Calculated properties

At the DFT (r2SCAN) level, BeCoF6 [R-3] shows a volume of 9 Å³ per atom.

According to r2SCAN, of the electrons alone, at long wavelengths, BiPaO4 [P4/nmm] has a refractive index of 2.474 and a birefringence of 0.004.

At the DFT (r2SCAN) level, ZnGa2SiN4 [I-42m] shows an energy of formation of -0.8 eV per atom.

According to DFT (r2SCAN), Ra2BaAu2 [P4/mbm] has a density of 8.26 g/cm³, an energy above competing phases of 32 meV/atom, a cohesive energy of 2.96 eV/atom and a states at Fermi level of 0.36 per eV per atom.

According to a learned potential, quasi-harmonic to first order, on a structure that the potential relaxed and DFT didn't, Pd5Ga3 [Pbam] has a thermal expansion along c at 300 K by a learned potential of 16.5 10⁻⁶/K.

According to r2SCAN+rVV10, Sc2CoCu [P4/mmm] has a volume of 16 Å³ per atom.

At the a learned potential, Reuss's bound at 300 K, on a structure that the potential relaxed and DFT didn't level, Zr5Hg3N [P6_3/mcm] shows a Reuss bulk modulus at 300 K by a learned potential of 125 GPa.

At the hybrid DFT (HSE06) level, MgBe2As2 [P-3m1] shows an electronic permittivity of 9.46, a lowest optical vibration at Γ of 100 cm⁻¹ and a highest vibration at Γ, with the longitudinal shift of 507 cm⁻¹.

According to DFT (r2SCAN), SrSiN2 [P2_1/c] has a hole mass in the heaviest direction of 7.59 mₑ, a holes' distance to the next band at their edge of 0.31 eV, a least vertical distance from the electrons' band to the next, near its edge of 0.49 eV and a holes' least distance to the next band, among the states near their edge of 0.13 eV.

According to DFT (r2SCAN), BaGa2SnSe6 [P1] has a density of 5.05 g/cm³, an energy above competing phases of 27 meV/atom and a cohesive energy of 3.61 eV/atom. Experimentally, BaGa2SnSe6 (trigonal, R3) has a density of 5.253 g/cm³ (153 K, X-ray density).

At the r2SCAN+rVV10 level, alpha-ZrNI (remark: without LO-TO splitting) shows a top optical phonon of 637 cm⁻¹.

According to hybrid DFT (HSE06), NaPb2NdS4 [P4/mmm] (remark: 4f levels left out) has a calculated band gap of 0.9 eV.